First-principles data

We ran r2SCAN on YAgW2O8 (C2/m, no. 12) and found that its D_calc is 7.54 g/cc, its energy relative to competing phases is -42 meV atom⁻¹ and its cohesive energy (E_coh) is 6.26 eV/atom.
When ScInTe3 (R3m, no. 160) is calculated with r2SCAN+rVV10, the D_calc is 5.46 g/cc, the energy relative to competing phases is 12 meV atom⁻¹ and the cohesive energy (E_coh) is 3.79 eV/atom.
When weberite Na2NiCrF7 is calculated with r2SCAN+U, the D_calc is 3.55 g/cc and the energy relative to competing phases is 2 meV atom⁻¹.
We ran r2SCAN on Fe5Ga3 (Cmmm, no. 65) and found that its D_calc is 7.98 g/cc, its energy relative to competing phases is 28 meV atom⁻¹, its cohesive energy (E_coh) is 4.07 eV/atom and its electronic density of states at the Fermi level N(EF) is 0.36 per eV per atom.
When SrZn2As2 (P-3m1, no. 164) is calculated with r2SCAN+rVV10, the D_calc is 5.55 g/cc, the energy relative to competing phases is -91 meV atom⁻¹ and the cohesive energy (E_coh) is 3.09 eV/atom.
When Fe6NiGaN2 (Fm-3m) is calculated with r2SCAN, the D_calc is 7.55 g/cc, the energy relative to competing phases is 147 meV atom⁻¹, the cohesive energy (E_coh) is 4.55 eV/atom and the electronic density of states at the Fermi level N(EF) is 0.92 per eV per atom.
When ordered Mg0.5Cd0.5Se (I-42d, no. 122) is calculated with r2SCAN+rVV10, the D_calc is 4.50 g/cc, the energy relative to competing phases is 13 meV atom⁻¹ and the cohesive energy (E_coh) is 3.22 eV/atom.
When HfRhGe (Pnma) is calculated with r2SCAN, the D_calc is 11.99 g/cc, the energy relative to competing phases is -82 meV atom⁻¹, the cohesive energy (E_coh) is 6.16 eV/atom and the electronic density of states at the Fermi level N(EF) is 0.64 per eV per atom.
When CaRuO4 (I41/a, no. 88) is calculated with r2SCAN, the D_calc is 4.41 g/cc, the energy relative to competing phases is 25 meV atom⁻¹ and the cohesive energy (E_coh) is 5.07 eV/atom.
When VNi4Pt4 (I4/mmm) is calculated with r2SCAN, the D_calc is 15.20 g/cc, the energy relative to competing phases is 5 meV atom⁻¹, the cohesive energy (E_coh) is 5.40 eV/atom and the electronic density of states at the Fermi level N(EF) is 0.72 per eV per atom.
When Ba2YV3O11 (P21/c) is calculated with r2SCAN+U, the D_calc is 4.48 g/cc and the energy relative to competing phases is 8 meV atom⁻¹.
We ran r2SCAN on Y4MgAg3 (Pmmm, no. 47) and found that its D_calc is 5.93 g/cc, its energy relative to competing phases is 13 meV atom⁻¹, its cohesive energy (E_coh) is 3.62 eV/atom and its electronic density of states at the Fermi level N(EF) is 0.70 per eV per atom.
We ran r2SCAN+rVV10 on ZnCl2 (I-42d) (no spin) and found that its D_calc is 3.14 g/cc and its cohesive energy (E_coh) is 2.86 eV/atom. When ZnCl2 (phase not stated) is measured, the cohesive energy is 2.73 eV per atom (heats of formation). When ZnCl2 (α, I-42d) is measured, the density is 2.91 g/cm³.
When Ni6AlSi (P4/mmm, no. 123) is calculated with OFR2, the D_calc is 7.95 g/cc and the electronic density of states at the Fermi level N(EF) is 0.72 per eV per atom.
When Ta7S12 (P-31m) is calculated with r2SCAN+rVV10, the D_calc is 7.84 g/cc, the energy relative to competing phases is 15 meV atom⁻¹, the cohesive energy (E_coh) is 6.26 eV/atom and the electronic density of states at the Fermi level N(EF) is 0.37 per eV per atom.
We ran r2SCAN on strontium metasilicate (Pm-3m, no. 221) and found that its D_calc is 5.55 g/cc, its energy relative to competing phases is 284 meV atom⁻¹ and its cohesive energy (E_coh) is 5.96 eV/atom. In the lab, SrSiO3 (monoclinic, C2/c) shows a density of 3.65 g/cm³.